Simulation summary

r²SCAN+rVV10 run on CsScGeCl6 in P312, trigonal finished: calculated least direct gap = 3.43 eV
r²SCAN+rVV10 run on C12H10CuN12 in P-1, triclinic finished: mean electron effective mass = 44.00 m_e